We ran DFT (PBEsol) on Co5ScSi2 (P4/mmm) and found that its shear modulus is 43 GPa and its Young's modulus is 117 GPa. We ran r2SCAN meta-GGA on Sr2V5O9 (P4/mmm) and found that its shear modulus is 114 GPa and its Young's modulus is 285 GPa. When Mo4Nb4Sr3K5O24 (C2) is calculated with r2SCAN meta-GGA, the shear modulus is 113 GPa and the Young's modulus is 283 GPa. We ran r²SCAN+U on VTiY2O6 (P21/c) and found that its shear modulus is 91 GPa and its Young's modulus is 235 GPa. When PdCo2Y2 (I4/mmm) is calculated with DFT (PBEsol), the shear modulus is 25 GPa and the Young's modulus is 68 GPa. When CdBr2Cl3 (P1) is calculated with r²SCAN+rVV10, the shear modulus is 6 GPa and the Young's modulus is 17 GPa. When AlNiO2 (P21/m) is calculated with r²SCAN+U, the shear modulus is 90 GPa and the Young's modulus is 232 GPa. We ran r²SCAN+rVV10 on Rb12GaGe4NbS18 (Cm) and found that its shear modulus is 8 GPa and its Young's modulus is 21 GPa. When Ir5Mn3Nb (R3) is calculated with r2SCAN meta-GGA, the shear modulus is 126 GPa and the Young's modulus is 320 GPa. We ran r²SCAN+U on pyroxmangite (manganese metasilicate) and found that its shear modulus is 47 GPa and its Young's modulus is 122 GPa. We ran r²SCAN+U on Al3NiO6 (P1) and found that its shear modulus is 131.4 GPa and its Young's modulus is 333 GPa. We ran r²SCAN+rVV10 on AgMgAcSb2 (P3m1) and found that its shear modulus is 22 GPa and its Young's modulus is 59 GPa. When Hf2O3 (hafnium sesquioxide) (P42/nmc) is calculated with r2SCAN meta-GGA, the shear modulus is 136 GPa and the Young's modulus is 348 GPa. We ran r2SCAN meta-GGA on Fe4Be23B4 (R-3m) and found that its shear modulus is 164 GPa and its Young's modulus is 369 GPa. When Ti3SiN2 (P63/mmc) is calculated with r2SCAN meta-GGA, the shear modulus is 138 GPa and the Young's modulus is 342 GPa. We ran r²SCAN+U on MoOF2 (C2) and found that its shear modulus is 31 GPa and its Young's modulus is 70 GPa.